DFT results

PuGe [Pnma], under biaxial strain of +0.5% in the (100) plane by HSE12 -> magnetic moment 2.91 μ_B/atom
ZrFeOs2B2 [Cmmm], all spins aligned parallel by DFT-HSE06 -> magnetic moment 0.44 μ_B/atom